Q: What does r2SCAN give for full-Heusler TiRu₂Al?
A: The mean atomic volume is 13.9 Å^3/atom.